We ran r2SCAN meta-GGA on LaHfSn (P4/nmm) and found that its shortest Hf–Sn distance is 3.05 Å and its shortest La–Sn distance is 3.30 Å.
When Sc3NiAl3Ge2 (P-62m) is calculated with r2SCAN meta-GGA, the shortest Ni–Al distance is 2.51 Å, the shortest Al–Ge distance is 2.61 Å and the shortest Sc–Ni distance is 2.69 Å.
When SrNi$_3$In$_2$ (P6/mmm) is calculated with r2SCAN meta-GGA, the shortest Ni–In distance is 2.60 Å and the shortest Sr–In distance is 3.24 Å.
We ran r2SCAN meta-GGA on SrAl$_2$SnSi (P3m1) and found that its shortest Al–Si distance is 2.56 Å, its shortest Al–Sn distance is 2.69 Å and its shortest Sr–Si distance is 3.22 Å.
When CaMgPtGa (Amm2) is calculated with r2SCAN meta-GGA, the shortest Pt–Ga distance is 2.64 Å, the shortest Mg–Pt distance is 2.68 Å and the shortest Ca–Pt distance is 2.83 Å.
When Li2RuO3 (C2/c) is calculated with r2SCAN meta-GGA, the shortest Ru–O distance is 1.96 Å and the shortest Li–O distance is 1.99 Å.
We ran r2SCAN meta-GGA on Ba$_2$Mg$_3$AuSn$_4$ (P-4m2) and found that its shortest Mg–Sn distance is 2.83 Å, its shortest Au–Sn distance is 2.87 Å and its shortest Ba–Sn distance is 3.68 Å.
When Tl$_3$U$_3$PuTe$_8$ (R-3m) is calculated with r²SCAN+rVV10, the shortest U–Te distance is 3.11 Å, the shortest Pu–Te distance is 3.16 Å and the shortest Tl–Te distance is 3.42 Å.
When ScPt$_4$Al$_3$ (R-3m) is calculated with r2SCAN meta-GGA, the shortest Pt–Al distance is 2.45 Å and the shortest Sc–Pt distance is 2.89 Å.
When C$_8$H$_4$N$_{16}$O$_2$ (P2$_1$/c) is calculated with r²SCAN+rVV10, the shortest H–N distance is 1.03 Å, the shortest C–H distance is 1.08 Å, the smallest nitrogen–nitrogen separation d$_{min}$ is 1.26 Å, the shortest C–N distance is 1.31 Å and the shortest O–N distance is 1.34 Å.
When NaInCr4S8 (F-43m) is calculated with r2SCAN meta-GGA, the shortest Cr–S distance is 2.37 Å, the shortest In–S distance is 2.49 Å and the shortest Na–S distance is 2.54 Å.
We ran r2SCAN meta-GGA on LaAlSn$_2$ (P4/mmm) and found that its shortest La–Al distance is 3.31 Å and its smallest tin–tin separation d$_{min}$ is 3.31 Å.
We ran r²SCAN+rVV10 on CeGdSbI$_2$ (P3m1) and found that its shortest Gd–Sb distance is 3.05 Å, its shortest Ce–Sb distance is 3.14 Å, its shortest Gd–I distance is 3.19 Å and its shortest Ce–I distance is 3.26 Å.
We ran r²SCAN+rVV10 on La$_4$GaTeSe$_2$ (P2/m) and found that its shortest La–Se distance is 3.05 Å, its shortest La–Ga distance is 3.08 Å and its shortest La–Te distance is 3.19 Å.
We ran r²SCAN+U on CaCu3(P2O7)2 (P21/c) and found that its shortest P–O distance is 1.51 Å, its shortest Cu–O distance is 1.95 Å and its shortest Ca–O distance is 2.38 Å.
We ran r2SCAN meta-GGA on Hf$_2$Sn (Pnma) and found that its shortest Hf–Sn distance is 2.98 Å.
When Li$_6$Zr$_2$O$_7$ (C2/c) is calculated with r2SCAN meta-GGA, the shortest Li–O distance is 1.94 Å and the shortest Zr–O distance is 2.04 Å.
When La$_3$Pd$_4$Ga$_2$ (C2/m) is calculated with r2SCAN meta-GGA, the shortest Pd–Ga distance is 2.61 Å and the shortest La–Pd distance is 2.94 Å.
When Bi$_2$SeSI$_2$ (Pm) is calculated with r²SCAN+rVV10, the shortest Bi–S distance is 2.67 Å, the shortest Bi–Se distance is 2.80 Å and the shortest Bi–I distance is 3.23 Å.
When Tl$_2$SrNpSe$_4$ (P2/m) is calculated with r²SCAN+rVV10, the shortest Np–Se distance is 2.79 Å, the shortest Sr–Se distance is 3.06 Å and the shortest Tl–Se distance is 3.21 Å.
When Cs2RbSn2F7 (C2/m) is calculated with r2SCAN meta-GGA, the shortest Sn–F distance is 2.06 Å, the shortest Cs–F distance is 2.86 Å and the shortest Rb–F distance is 3.09 Å.
When BaSr$_2$OsO$_6$(O$_2$) (P2/m) is calculated with r2SCAN meta-GGA, the smallest oxygen–oxygen separation d$_{min}$ is 1.46 Å, the shortest Os–O distance is 1.84 Å, the shortest Sr–O distance is 2.47 Å and the shortest Ba–O distance is 2.80 Å.
When MnRhPd$_2$ (P4/mmm) is calculated with r2SCAN meta-GGA, the shortest Mn–Rh distance is 2.73 Å and the smallest palladium–palladium separation d$_{min}$ is 2.73 Å.
When Cs$_2$PaI$_5$F (I4mm) is calculated with r²SCAN+rVV10, the shortest Pa–F distance is 2.06 Å, the shortest Pa–I distance is 3.01 Å and the shortest Cs–I distance is 4.09 Å.
We ran r2SCAN meta-GGA on La2Cu2Ge3 (Cmcm) and found that its smallest copper–copper separation d$_{min}$ is 2.48 Å, its shortest Cu–Ge distance is 2.48 Å, its shortest La–Cu distance is 3.08 Å and its shortest La–Ge distance is 3.10 Å.
We ran r²SCAN+rVV10 on C$_2$HO$_2$Br$_3$ (C2/c) and found that its shortest H–O distance is 1.01 Å, its shortest C–O distance is 1.22 Å, its smallest carbon–carbon separation d$_{min}$ is 1.54 Å and its shortest C–Br distance is 1.94 Å.
When BaCuP$_2$O$_7$ (P-1) is calculated with r2SCAN meta-GGA, the shortest P–O distance is 1.49 Å, the shortest Cu–O distance is 1.94 Å and the shortest Ba–O distance is 2.70 Å.
When Rb$_3$K$_3$ZnF$_8$ (R-3m) is calculated with r2SCAN meta-GGA, the shortest Zn–F distance is 2.08 Å, the shortest K–F distance is 2.61 Å and the shortest Rb–F distance is 2.74 Å.
When LiBaRu2O8 (C2/m) is calculated with r2SCAN meta-GGA, the shortest Ru–O distance is 1.71 Å, the shortest Li–O distance is 2.02 Å and the shortest Ba–O distance is 2.70 Å.
We ran r2SCAN meta-GGA on Y$_2$InGa$_2$ (P4/mbm) and found that its smallest gallium–gallium separation d$_{min}$ is 2.53 Å, its shortest In–Ga distance is 2.86 Å and its shortest Y–Ga distance is 3.02 Å.
When r-BS is calculated with r²SCAN+rVV10, the smallest boron–boron separation d$_{min}$ is 1.70 Å and the shortest B–S distance is 1.95 Å.
When CaCuSi$_2$ (Cmcm) is calculated with r2SCAN meta-GGA, the shortest Cu–Si distance is 2.34 Å and the shortest Ca–Cu distance is 3.06 Å.